crystal & symmetry & system & theory & remark & result \\
\hline
IrZnGa4 & I4/mcm & neutral Zn-on-Ga antisite, 24-atom cell & DFT-r2SCAN & - & average displacement of first-nearest-neighbor atoms away from the defect site -0.013 angstrom; maximum displacement of a host atom from its unrelaxed position 0.115 angstrom \\
ordered Sn$_{0.5}$Ge$_{0.5}$S$_{0.5}$Se$_{1.5}$ & Cm, monoclinic & free-standing 2D crystal, 1 layer & vdW-DF2 & - & theoretical minimum direct band gap 0.291 eV \\
La$_{7}$Bi$_{3}$N$_{2}$ & Cmmm, orthorhombic & - & r2SCAN+D4+SOC & - & N(E) within ~0.4 eV of E$_{F}$ 0.771 states/eV per atom \\
Bi$_{3}$S$_{4}$ & C2/m, monoclinic & - & r2SCAN+D3(BJ) & doubtful: the k-mesh, or the interpolation on it, may be too coarse & unit-cell parameter a 7.532 angstrom; length of lattice vector b 3.972 angstrom; c lattice constant 12.32 angstrom \\
Li2FeSiO4 & Pmn21 & Sb substituting for Fe, 1 in 4 & DFT-HSE06 & doubtful & theoretical largest gap near E$_{F}$ 2.666 eV \\
Sc3TiIr4 & P4/mmm & - & DFT-PBEsol & - & volume per atom 15.9 Å³/atom \\
tantalum diarsenide (TaAs$_{2}$) & C2/m, monoclinic & neutral oxygen interstitial defect, 36-atom cell & HISS+SOC & - & theoretical energy separation between the highest filled and lowest empty states 0.000 eV \\
Ca5Zn4Ga & P4/mmm & - & SG4 & - & N(E) within ~0.2 eV of E$_{F}$ 0.634 states/eV per atom \\